| compound | space group | system | theory | remark | result |
|---|---|---|---|---|---|
| CaEu(CO3)2 | R-3 | - | DFT-r2SCAN | the magnetic order is undecided | largest local moment 6.78 μ_B; Js 0.62 T; energy of the lowest non-ferromagnetic order relative to the ferromagnetic state 0.0 meV per magnetic atom |
| B₆MgVW | R3m | - | DFT-PBE | - | largest local moment 0.30 μ_B; Js 0.00 T; magnitude of the spin polarization at the Fermi level 0.0 %; energy of the lowest non-ferromagnetic order relative to the ferromagnetic state -1 meV per magnetic atom |
| matlockite-type bismuthyl bromide | - | - | an optimally tuned hybrid (PBE-based, with a spin-orbit correction) | - | calculated band gap indirectness (E_dir − Eg) from the optimally tuned hybrid 0.26 eV |
| Cs3HoTe3 | C2/m | - | DFT-PBE | - | ρ 4.09 g/cm³; signed distance to the hull of all other phases (positive above) 12 meV/atom |
| BO₃Sb | Pbcm | - | r2SCAN+rVV10 | - | ρ 4.51 g/cm³; cohesive energy 5.50 eV per atom |
| LaPtSn | P63/mmc | - | DFT-PBE | - | E_form -1.0 eV per atom |
| KInS2 | P41212 | - | DFT-r2SCAN | - | E_form -1.1 eV per atom |
| Ca2As | I4/mmm | share: 15 | HSE06 with 15% exact exchange | - | HSE06 gap at a Fock exchange fraction of 15% 0.19 eV |